Computed values

At the rev-vdW-DF2 level, subsurface H_i in Rh(100) (1.7 hydrogen atoms per nm², in the most stable of the sites lying 2.15 to 4.3 Å under the surface) shows a dissociative absorption energy of gaseous H2 per H atom (negative for exothermic uptake) of 0.29 eV.

At the rev-vdW-DF2 level, subsurface C_i in W(100) (most stable subsurface site within 2.15 Å of the surface, 1.2 C per nm²) (remark: this method missed its lab check on pure metals) shows an absorption energy E_abs (C from gaseous CH4 minus 2 H2, negative values exothermic) of 1.72 eV and an energy relative to adsorbed C of 2.03 eV.

At the RPBE on rescaled rev-vdW-DF2 geometries level, interstitial C beneath the Si-terminated C49-TiSi2(021) surface (axes a < c < b, 1.2 C atoms/nm², most stable site up to 2.37 Å deep) (remark: the same calculation in rev-vdW-DF2 missed its lab check on pure metals; the real surface would probably be partly covered by its own adatoms) shows an absorption energy E_abs (C from gaseous CH4 minus 2 H2, negative values exothermic) of 2.53 eV and an energy relative to adsorbed C of 0.88 eV.

According to r2SCAN+rVV10 on rescaled rev-vdW-DF2 geometries, Ni/Si-terminated NiSi(010) with S in a subsurface interstitial position (a, b, c labelled so that b < a < c, 1.7 S atoms per square nanometre, most stable site 2.15 to 4.3 Å beneath the surface) (remark: the same calculation in rev-vdW-DF2 missed its lab check on pure metals; metastable, as a structure with a displaced host atom lies over 1 eV lower) has a ΔE_abs of S vs. gas-phase H2S − H2 (negative = exothermic) of 3.52 eV and an energy relative to adsorbed S of 5.54 eV.

According to RPBE on rescaled rev-vdW-DF2 geometries, subsurface fluorine occupying an interstitial position in Si-terminated IrSi(011) (a, b, c labelled so that b < a < c, 1.3 F atoms per square nanometre, most stable site 2.15 to 4.3 Å beneath the surface) (remark: the same calculation in rev-vdW-DF2 missed its lab check on pure metals; a whole plane shifted sideways, so it may depend on the slab's size) has an absorption energy of fluorine with respect to gaseous HF minus half a molecule of H2 (negative values are exothermic) of 3.32 eV and an energy relative to adsorbed F of 4.77 eV.

At the rev-vdW-DF2 level, subsurface chlorine occupying an interstitial position in Si-terminated TaSi2(10-12) (most stable subsurface site within 2.15 Å of the surface, 1.0 Cl per nm²) (remark: this method missed its lab check on pure metals; a host atom moved far off its site; metastable, as a structure with a displaced host atom lies over 1 eV lower) shows an absorption energy of chlorine with respect to gaseous HCl minus half a molecule of H2 (negative values are exothermic) of 5.28 eV.

At the RPBE on rescaled rev-vdW-DF2 geometries level, subsurface boron occupying an interstitial position in Si-terminated NiSi2(111) (2.0 boron atoms per nm², in the most stable of the sites lying 2.58 to 5.16 Å under the surface) (remark: the same calculation in rev-vdW-DF2 missed its lab check on pure metals) shows a reaction energy ΔE for BH3(g) → absorbed B + 3/2 H2(g) (ΔE < 0 exothermic) of 2.19 eV and an energy relative to adsorbed B of 1.12 eV.